DFT results

hexagonal Eu6AgIn (P-6m2) was studied in DFT-PBEsol, where its magnetization M equals 5.63 μB per atom.